First-principles data

compound  case  method  remark  result
5-layer stack of BN in Ab Bc Ab Ba Ac stacking  registry given bottom first, anions in caps  r²SCAN+rVV10  not checked against measurements  mean electrostatic potential at layer 2's atoms minus layer 1's (from the bottom) 139.0 mV; electron transfer upward from layer 1 to layer 2 -3.29 ×10¹² cm⁻²; mean electrostatic potential at layer 3's atoms minus layer 2's (from the bottom) -115.3 mV; electron transfer upward from layer 2 to layer 3 3.24 ×10¹² cm⁻²; mean electrostatic potential at layer 4's atoms minus layer 3's (from the bottom) -1.9 mV; electron transfer upward from layer 3 to layer 4 0.01 ×10¹² cm⁻²
stack of α-In2Se3 (fourfold side down), α-In2Se3 (fourfold side up) and α-In2Se3 (fourfold side down) (bottom to top) in AbBcA BcAaB AbBcA stacking  registry given bottom first, anions in caps  rev-vdW-DF2  not checked against measurements  mean electrostatic potential at layer 2's atoms minus layer 1's (from the bottom) 4.1 mV; mean electrostatic potential at layer 3's atoms minus layer 2's (from the bottom) -22.9 mV
a 5-layer stack of WS2 in AbA BaB CbC BcB CbC stacking  sites lettered from the bottom, anions in capitals  DFT-LDA  not checked against measurements  mean electrostatic potential at layer 2's atoms minus layer 1's (from the bottom) 13.0 mV; mean electrostatic potential at layer 3's atoms minus layer 2's (from the bottom) 78.1 mV; mean electrostatic potential at layer 4's atoms minus layer 3's (from the bottom) -0.4 mV; mean electrostatic potential at layer 5's atoms minus layer 4's (from the bottom) -11.8 mV
4-layer-thick MoSe₂ sheet with an AbA-BcB-CaC-AbA stacking arrangement  registry given bottom first, anions in caps  HSE06 on r²SCAN+rVV10 geometries  not checked against measurements  mean electrostatic potential at layer 2's atoms minus layer 1's (from the bottom) -38.9 mV; mean electrostatic potential at layer 3's atoms minus layer 2's (from the bottom) -48.1 mV; mean electrostatic potential at layer 4's atoms minus layer 3's (from the bottom) -54.3 mV
5-layer stack of MoS2 in AbA BcB CbC BcB CbC stacking  registry given bottom first, anions in caps  optB86b-vdW  not checked against measurements  mean electrostatic potential at layer 2's atoms minus layer 1's (from the bottom) -49.2 mV; mean electrostatic potential at layer 3's atoms minus layer 2's (from the bottom) -1.2 mV; mean electrostatic potential at layer 4's atoms minus layer 3's (from the bottom) -0.1 mV; mean electrostatic potential at layer 5's atoms minus layer 4's (from the bottom) -7.7 mV
a 3-layer stack of WSe2 in AbA CaC AcA stacking  sites lettered from the bottom, anions in capitals  rev-vdW-DF2 with spin-orbit coupling  not checked against measurements  mean electrostatic potential at layer 2's atoms minus layer 1's (from the bottom) 60.2 mV; mean electrostatic potential at layer 3's atoms minus layer 2's (from the bottom) -8.8 mV
a 4-layer stack of H-MoTe2 in AbA BaB AcA CaC stacking  sites lettered from the bottom, anions in capitals  r²SCAN+rVV10  not checked against measurements  mean electrostatic potential at layer 2's atoms minus layer 1's (from the bottom) 5.4 mV; electron transfer upward from layer 1 to layer 2 -0.09 ×10¹² cm⁻²; mean electrostatic potential at layer 3's atoms minus layer 2's (from the bottom) -50.0 mV; electron transfer upward from layer 2 to layer 3 1.59 ×10¹² cm⁻²; mean electrostatic potential at layer 4's atoms minus layer 3's (from the bottom) -7.8 mV; electron transfer upward from layer 3 to layer 4 0.11 ×10¹² cm⁻²
a 4-layer stack of InSe in AbbA BccB CaaC AccA stacking  sites lettered from the bottom, anions in capitals  DFT-LDA  not checked against measurements  mean electrostatic potential at layer 2's atoms minus layer 1's (from the bottom) 5.8 mV; mean electrostatic potential at layer 3's atoms minus layer 2's (from the bottom) -15.2 mV; mean electrostatic potential at layer 4's atoms minus layer 3's (from the bottom) -17.8 mV
4-layer stack of MoSi2N4 in AbBcBbA BcCaCcB CaAbAaC AbBcBbA stacking  registry given bottom first, anions in caps  rev-vdW-DF2 with spin-orbit coupling  not checked against measurements  mean electrostatic potential at layer 2's atoms minus layer 1's (from the bottom) 137.2 mV; mean electrostatic potential at layer 3's atoms minus layer 2's (from the bottom) 137.4 mV; mean electrostatic potential at layer 4's atoms minus layer 3's (from the bottom) 132.9 mV
3-layer stack of GaS in AbbA CaaC AccA stacking  registry given bottom first, anions in caps  rev-vdW-DF2 with spin-orbit coupling  not checked against measurements  mean electrostatic potential at layer 2's atoms minus layer 1's (from the bottom) 23.8 mV; mean electrostatic potential at layer 3's atoms minus layer 2's (from the bottom) -6.8 mV